First-principles data

RuW7 (Im-3m) (+0.8% uniaxial strain along [111]) was studied in CHGNet 0.3.0 (machine-learned potential), where its energy relative to the unstrained cell equals 0.712 meV/atom and its uniaxial stress, positive in tension equals 1.485 GPa.
TaNbRu6 (P4/mmm) (+1.6% biaxial strain in the (001) plane, other dimensions held) was studied in PET-MAD-S 1.6 (machine-learned potential), where its energy relative to the unstrained cell equals 11.37 meV/atom and its mean in-plane stress, positive in tension equals 7.595 GPa.
Ca2SrTi3O9 (#38) (-4.5% uniaxial strain along [100], other dimensions held) was studied in rigid-ion Morse (force field) (remark: doubtful), where its energy relative to the unstrained cell equals 23.92 meV/atom and its uniaxial stress, positive in tension equals -15.85 GPa.
Within PET-OMAD-S (machine-learned potential), Na4TiP2O9 (#67) (+6.75% shear strain between [010] and [100]) is found to have an energy relative to the unstrained cell of 3.696 meV/atom and a shear stress of 1.639 GPa.
Within PET-OMat-S+D3(BJ) (machine-learned potential), Hf2IrAgSn2 (#160) (-1.6% uniaxial strain along [1-100]) is found to have an energy relative to the unstrained cell of 2.532 meV/atom and a uniaxial stress, positive in tension of -2.372 GPa.
Within PET-OMAD-S+D3(BJ) (machine-learned potential), a nanosheet of antimony tritelluride (+0.5% biaxial strain in its plane) is found to have an energy relative to the unstrained cell of 0.242 meV/atom and a mean in-plane stress, positive in tension of 0.254 N/m.
2H-Si0.5Ge0.5 (-1.2% uniaxial strain along [11-20]) was studied in BLYP, where its energy relative to the unstrained cell equals 1.462 meV/atom and its uniaxial stress, positive in tension equals -1.665 GPa.
Within EAM (force field), MgAg2 (#71) (-2.25% uniaxial strain along [001], other dimensions held) (remark: doubtful: it relaxed to a cell whose proportions differ from the given one's by over 8%) is found to have an energy relative to the unstrained cell of 2.781 meV/atom and a uniaxial stress, positive in tension of -2.235 GPa.
Within SevenNet-0 (machine-learned potential), molybdenum iron boride (#127) (+2% uniaxial strain along [100], other dimensions held) is found to have an energy relative to the unstrained cell of 4.813 meV/atom and a uniaxial stress, positive in tension of 7.208 GPa.
HgAlGaS4 (#3) (+3% shear strain between [010] and [100]) was studied in GGA-PBEsol, where its energy relative to the unstrained cell equals 2.045 meV/atom and its shear stress equals 0.985 GPa.
Within SevenNet-l3i5+D3(BJ) (machine-learned potential), ordered In0.25Al0.75As (#38) (-1.5% biaxial strain in the (010) plane, other dimensions held) is found to have an energy relative to the unstrained cell of 5.338 meV/atom and a mean in-plane stress, positive in tension of -2.426 GPa.
Within GGA-PBE, ordered NiGe0.125Si0.875 (#6) (+3.6% uniaxial strain along [001]) (remark: doubtful) is found to have an energy relative to the unstrained cell of 5.770 meV/atom.
Mg4CdZnAs4 (Pm) (-1.5% biaxial strain in the (100) plane, other dimensions held) was studied in PET-OMat-S+D3(BJ) (machine-learned potential), where its energy relative to the unstrained cell equals 4.021 meV/atom and its mean in-plane stress, positive in tension equals -2.190 GPa.
Within rigid-ion Morse (force field), ordered Mg0.2Zn0.8O (#12) (+0.75% uniaxial strain along [001]) is found to have an energy relative to the unstrained cell of 0.472 meV/atom and a uniaxial stress, positive in tension of 2.220 GPa.
A sheet of Ge2NCl (+1% biaxial strain in its plane) was studied in CHGNet 0.3.0 (machine-learned potential) (remark: doubtful: it relaxed to a cell whose proportions differ from the given one's by over 8%), where its energy relative to the unstrained cell equals 0.448 meV/atom and its mean in-plane stress, positive in tension equals 0.259 N/m.
Within GGA-PBEsol, BaPb2Sn3O9 (#123) (+4.5% uniaxial strain along [110]) is found to have an energy relative to the unstrained cell of 17.61 meV/atom and a uniaxial stress, positive in tension of 9.298 GPa.
Al8P7As (Cm) (+2% biaxial strain in the (010) plane) was studied in GFN1-xTB (tight binding), where its energy relative to the unstrained cell equals 6.359 meV/atom and its mean in-plane stress, positive in tension equals 2.153 GPa.
Within PBE+D3, ordered Sn0.5Ge0.5O2 (#65) (+1.2% uniaxial strain along [010]) is found to have an energy relative to the unstrained cell of 1.716 meV/atom and a uniaxial stress, positive in tension of 4.011 GPa.
Within MACE-MPA-0 (machine-learned potential), Mo3FeN4 (#10) (+3% uniaxial strain along [010]) is found to have an energy relative to the unstrained cell of 10.27 meV/atom and a uniaxial stress, positive in tension of 10.90 GPa.
γ-aluminium hydride (-1.5% biaxial strain in the (010) plane) was studied in GGA-PBEsol, where its energy relative to the unstrained cell equals 1.287 meV/atom and its mean in-plane stress, positive in tension equals -1.460 GPa.
Within MACE-MPA-0 (machine-learned potential), ordered AgCl0.8Br0.2 (#12) (+1.5% biaxial strain in the (001) plane) is found to have an energy relative to the unstrained cell of 0.833 meV/atom and a mean in-plane stress, positive in tension of 0.383 GPa.
Ge5Si (#156) (+2.25% biaxial strain in the (11-20) plane) was studied in GFN1-xTB (tight binding), where its energy relative to the unstrained cell equals 9.703 meV/atom and its mean in-plane stress, positive in tension equals 2.742 GPa.
Zr6GaSn (P-6m2) (-1% biaxial strain in the (0001) plane) was studied in PET-OMat-S (machine-learned potential), where its energy relative to the unstrained cell equals 2.477 meV/atom and its mean in-plane stress, positive in tension equals -1.957 GPa.
Within GGA-PBEsol, PbGe4 (#119) (+2.4% biaxial strain in the (001) plane) is found to have an energy relative to the unstrained cell of 7.822 meV/atom and a mean in-plane stress, positive in tension of 1.913 GPa.
Within PET-OMat-S (machine-learned potential), alpha-cristobalite-like carbon dioxide (#92) (-1.2% biaxial strain in the (001) plane) is found to have an energy relative to the unstrained cell of 2.354 meV/atom and a mean in-plane stress, positive in tension of -4.093 GPa.
ordered Zr0.25Ti1.75N (#38) (-1% uniaxial strain along [001]) was studied in PET-MAD-S 1.6 (machine-learned potential), where its energy relative to the unstrained cell equals 1.416 meV/atom and its uniaxial stress, positive in tension equals -3.623 GPa.
Within MACE-MPA-0 (machine-learned potential), ordered Mg0.5Zn0.5S0.75Se0.25 (#156) (+2.4% biaxial strain in the (10-10) plane, other dimensions held) is found to have an energy relative to the unstrained cell of 10.22 meV/atom and a mean in-plane stress, positive in tension of 2.847 GPa.
Within GGA-PBE, a sheet of MoSe2 (+3% biaxial strain in its plane) is found to have an energy relative to the unstrained cell of 22.02 meV/atom and a mean in-plane stress, positive in tension of 3.583 N/m.
cubic lanthanum aluminum oxide (#221) (+1.5% uniaxial strain along [110]) was studied in PBE+D4, where its energy relative to the unstrained cell equals 2.430 meV/atom and its uniaxial stress, positive in tension equals 4.989 GPa.
ordered In0.5Ga0.5P0.75As0.25 (#160) (+3% uniaxial strain along [0001], other dimensions held) was studied in PET-OMat-S (machine-learned potential), where its energy relative to the unstrained cell equals 8.365 meV/atom and its uniaxial stress, positive in tension equals 3.579 GPa.
ordered W0.5Mo0.5SeTe (#187) (+2% uniaxial strain along [11-20], other dimensions held) was studied in rev-vdW-DF2, where its energy relative to the unstrained cell equals 4.133 meV/atom and its uniaxial stress, positive in tension equals 2.899 GPa.
Within PET-OMat-S (machine-learned potential), α-aluminum trifluoride (+1% biaxial strain in the (0001) plane) is found to have an energy relative to the unstrained cell of 0.452 meV/atom and a mean in-plane stress, positive in tension of 0.575 GPa.